First-principles data

[HSE06 + spin-orbit coupling] orthorhombic Al2Se2S (space group Imm2, No. 44), free holes: Seebeck coefficient at 300 K (doping 1e+18 per cm³) = 586 μV/K, Seebeck coefficient at 300 K (doping 1e+19 per cm³) = 389 μV/K, Seebeck coefficient at 300 K (doping 1e+20 per cm³) = 201 μV/K, Seebeck coefficient at 300 K (doping 1e+21 per cm³) = 56 μV/K
[r²SCAN + spin-orbit coupling] triclinic Sb3SeS3 (space group P-1, No. 2), free holes (remark: The undoped crystal's own electrons and holes change the coefficient by 10 μV/K or more up to 10²¹ per cm³ at 300 K, up to 10²¹ at 600 K and up to 10²¹ at 900 K, and the second set's often at heavier doping and lower temperature too. Those values, of which some even have their sign reversed, hang on the overlap, and on giving electrons and holes the same relaxation time. r2SCAN can close a real gap. HSE06 gives these bands no gap): Seebeck coefficient at 300 K (doping 1e+18 per cm³) = -1 μV/K, Seebeck coefficient at 300 K (doping 1e+19 per cm³) = -1 μV/K, Seebeck coefficient at 300 K (doping 1e+20 per cm³) = -1 μV/K, Seebeck coefficient at 300 K (doping 1e+21 per cm³) = -5 μV/K